{"formula": "InGaZnO4 (IGZO)", "sg": "P2/m, #10", "case": "tungsten-on-indium substitution (W_{In}), Ga and Zn ordered in rows, charge +1, spin 1, on the In site with 6 O at a mean 2.19 Å, about C2h symmetry, nucleus: W with 6 O at 2.02 to 2.13 Å, part of the defect and with the most spin", "xc": "DFT-HSE06", "remark": "transition-metal guests' couplings missed their lab check; sensitive to the k-mesh; rough, as it's sensitive to the k-mesh; the orbital term is left out, and may be large; the isotropic part lacks core polarization; in a test radical the isotropic part was over 25% off the all-electron value", "axial ¹⁸³W hyperfine coupling b (A∥ = a + 2b) [MHz]": 16.6}
{"formula": "ordered Hf0.5Zr0.5O2", "sg": "Pc, #7", "case": "complex formed by a tungsten-on-hafnium substitution and the hydrogen interstitial (W_{Hf}–H_{i}), polar orthorhombic phase, Hf and Zr in alternate (001) planes, charge -2, spin 1/2, about C1 symmetry, nucleus: W with 1 H at 1.71 Å, 6 O at 2.06 to 2.29 Å and 1 Zr at 2.91 Å, part of the defect and with the most spin", "xc": "PBEsol on HSE06 geometries", "remark": "transition-metal guests' couplings missed their lab check; the orbital term is left out, and may be large; the isotropic part lacks core polarization", "axial ¹⁸³W hyperfine coupling b (A∥ = a + 2b) [MHz]": 24.2}
{"formula": "m-hafnium dioxide", "case": "complex formed by a tungsten-on-hafnium substitution and a vacancy on the oxygen sublattice (W_{Hf}–V_{O}), charge +2, spin 1, on the O site with 3 Hf at a mean 2.08 Å, about C1 symmetry, nucleus: W with 6 O at 1.93 to 2.23 Å, part of the defect and with the most spin", "xc": "DD-PBE0 on HSE06 geometries", "remark": "transition-metal guests' couplings missed their lab check; the orbital term is left out, and may be large; the isotropic part lacks core polarization", "axial ¹⁸³W hyperfine coupling b (A∥ = a + 2b) [MHz]": 13.7}